Calculated properties

Formula; Space group; Case; Functional; Remark; Result
bare rutile SnO2(110); -; ordered monolayer of the carboxylic acid C9H18O2 (R-COOH → RCOO* + H*, R = octyl, H* on a surface anion); r2SCAN+rVV10 on rev-vdW-DF2 geometries; "this kind of calculation missed its lab check; sensitive to the slab's thickness; at one density or more, not every molecule is bonded to the surface; at one density or more, protons moved, so the layer isn't quite the equation's product"; packing density with the lowest energy per molecule (out of 2.33, 3.11 and 4.66) 2.33 molecules/nm²
gaseous BOF; -; name: fluorooxoboron; binary-encounter-Bethe (BEB) theory on G0W0 levels//ωB97X-D3(BJ); not checked against measurements; "electron-impact ionization rate coefficient (Maxwellian electrons, kT = 2 eV) 1.9e-17 m³/s; electron-impact ionization rate coefficient (Maxwellian electrons, kT = 3 eV) 2.7e-16 m³/s; electron-impact ionization rate coefficient (Maxwellian electrons, kT = 5 eV) 2.7e-15 m³/s; electron-impact ionization rate coefficient (Maxwellian electrons, kT = 10 eV) 1.9e-14 m³/s"
SiH2Cl2* → SiHCl2* + H* on Si-terminated C54-TiSi2(111) with preadsorbed CH3 at 10.3 nm⁻²; -; 1.36 nm² cell; RPBE//rev-vdW-DF2; "the layer has a lower arrangement that the search missed; the surface itself rearranges; counts from the reactant's rearranged layer; may include a further rebuilding of the surface; the barrier may be too low, as DFT didn't follow the whole path"; energy of the transition state relative to the gas-phase reactant 2.60 eV
reaction Zr(CH3)CpCl2* + H* → ZrCpCl2* + CH4* on Al-terminated D023-ZrAl3(110); -; -; rev-vdW-DF2; this method puts whole depositions too far uphill; reaction energy (each species adsorbed separately) -0.61 eV
gas-phase insertion ScCp2Cl + SiF2 → Sc(SiClF2)Cp2; -; -; collision-limit rate theory on r2SCAN-D4//ωB97X-D3(BJ); "the same calculation in ωB97M-V missed its lab check on rates; no saddle was found, and the real rate may be far lower; may be far slower at low pressure; the bond is only partly broken in the product"; "log10 of an upper bound on the rate constant in cm³ molecule⁻¹ s⁻¹ (100 °C, high-pressure limit) -9.5; log10 of an upper bound on the rate constant in cm³ molecule⁻¹ s⁻¹ (200 °C, high-pressure limit) -9.5; log10 of an upper bound on the rate constant in cm³ molecule⁻¹ s⁻¹ (300 °C, high-pressure limit) -9.4; log10 of an upper bound on the rate constant in cm³ molecule⁻¹ s⁻¹ (400 °C, high-pressure limit) -9.4"
the reaction Al(N(CH3)2)3* → Al(N(CH3)2)2* + N(CH3)2* on Al-terminated θ-CuAl2(001) precovered with 3.3 (Cp) per nm²; -; 1.83 nm² cell; harmonic transition-state theory on rev-vdW-DF2; "this method missed its lab check on clean surfaces' barriers; the surface itself rearranges; the layer rearranges into a higher form than its reference, and a lower one may exist; the search may have missed a lower arrangement of the layer; may be too fast, as any rise to the separated fragments isn't counted"; "log10 of the forward rate constant in s⁻¹ (200 °C) -6.9; log10 of the forward rate constant in s⁻¹ (300 °C) -3.8; log10 of the forward rate constant in s⁻¹ (400 °C) -1.6; log10 of the reaction probability per collision from the gas (300 °C, if the layer doesn't block it) -13.5"
4H-SiC; -; Al atom occupying a Si lattice site complexed with a vanadium atom occupying a Si lattice site, 4H polytype, charge -1, spin 1/2, on the hexagonal site of Si and the quasi-cubic site of Si, about Cs symmetry, nucleus: Si with 4 C at 1.85 to 1.90 Å, 3.11 Å from the atom with the most spin, mean of 2 alike; DFT-HSE06; -; "net spin on the atom (in its Voronoi cell) 0.008 electrons; net s spin on the atom (in its PAW sphere) 0.003 electrons; net p spin on the atom (in its PAW sphere) 0.004 electrons"
wet chemical oxidation of the In-P bond in InP (cluster model In(OH)2(H2O)-PH2) by aqueous Cl2; -; 3 further explicit waters, etchant at 1 mol/L, multistep oxidation; r2SCAN-D4/SMD//B3LYP-D4; "this method missed its lab check; a lower path may exist; the metal has fewer neighbors than in many solids, so may react far more easily than its film; the metal may hold too few waters; ωB97M-V's barriers on metals are below measured ones"; "Gibbs energy barrier at 25 °C (largest rise from the reactants or any minimum reached first) 10.6 kJ/mol; log10 of the Eyring rate per bond in s⁻¹ (25 °C, 1 mol/L of etchant) 10.9"
individual Nb atom on the (211) surface of W; -; -; transition-state theory on RPBE with PBEsol's prefactor; the same calculation in r2SCAN+rVV10 missed its lab check on barriers; "rate per path of hopping in the easiest direction (25 °C) 46 s⁻¹; rate per path of hopping in the easiest direction (100 °C) 6800 s⁻¹; rate per path of hopping in the easiest direction (250 °C) 2e+06 s⁻¹; rate per path of hopping in the easiest direction (400 °C) 4.6e+07 s⁻¹"
Ga2O3 in non-crystalline form; -; reaction Ga-O + H2S → Ga-SH + H-O of one molecule with one Ga-O bond, at one 2.01 Å bond picked as typical, with the attacked Ga bonded to 6 O, and the leaving O to 3 Ga at angles of 107° and 131° to the bond, in the product; r2SCAN+rVV10; "a learned potential made the glass; other bonds change too"; "distance from the attacked Ga to the leaving O 3.54 Å; distance from the attacked Ga to the molecule's S 2.28 Å; distance from the molecule's S to the transferred H 2.67 Å; distance from the leaving O to the transferred H 0.97 Å"
anatase TiO2; I41/amd; N on O's site, net spin 1 μB at charge +6 and 0 μB at charge +5, in a metastable form at charge +5; DD-r2SCAN + one-dimensional multiphonon theory with HSE06 coupling; "it has rearranged away from the named sites; one charge is never the lowest (negative U); an unsure charge correction; from an extrapolated curve; other routes probably dominate; such values missed their lab check badly, and real capture can be far faster"; direct multiphonon capture cross-section at 300 K (electron capture at charge +6) 2.6e-15 cm²
Bi/Ag(111) (single adatom, B step, triangular microfacet); -; -; DFT-PBEsol; the same calculation in r2SCAN+rVV10 missed its lab check on metal adatoms; adsorption energy at the step's foot, from the free atom (negative if bound) -3.561 eV
Co/Si-terminated CoSi2(110) with adsorbed SiF2I2; -; -; r2SCAN+rVV10//rev-vdW-DF2; the same calculation in rev-vdW-DF2 missed its lab check on binding energies; "harmonic free energy of adsorption at 10 Pa (200 °C) 0.42 eV; harmonic free energy of adsorption at 10 Pa (300 °C) 0.68 eV; harmonic free energy of adsorption at 10 Pa (400 °C) 0.94 eV"
surface reaction N2O* → N2* + O* over Mo(110) in the presence of 2.3 adsorbed acac groups per nm²; -; 1.75 nm² cell, acac: acetylacetonate; r2SCAN+rVV10//rev-vdW-DF2; "not checked against measurements; the layer rearranges into a higher form than its reference, and a lower one may exist; an adsorbed state may be short-lived; it may split as it lands; the layer has a lower arrangement that the search missed"; reaction energy (each species adsorbed separately) -3.34 eV
Ta2O5 in non-crystalline form; -; reaction Ta-O + H2S → Ta-SH + H-O of one molecule with one Ta-O bond, at one 2.02 Å bond picked as typical, with the attacked Ta bonded to 6 O, and the leaving O to 2 Ta at an angle of 167° to the bond; r2SCAN+rVV10; "a learned potential made the glass; other bonds change too; the attacked bond doesn't fully break"; zero-point correction to the reaction energy (from the free gas and the empty glass) 0.17 eV
Si-N bond-breaking reaction in wet etching of silicon nitride (modeled as a Si(NHSiH3)2(NH2)-NHSiH3 cluster) by aqueous HF2⁻ with NH4⁺; -; 3 further explicit waters, etchant at 1 mol/L, its parts already together, associative path; ωB97M-V/SMD//B3LYP-D4; this method missed its lab check; "Gibbs energy of the third intermediate relative to the separated reactants (adduct, 25 °C) -3.7 kJ/mol; Gibbs energy of the fourth transition state relative to the separated reactants (Si-N breaks, 25 °C) 4.6 kJ/mol; Gibbs energy of the product complex relative to the separated reactants (25 °C) -48.8 kJ/mol"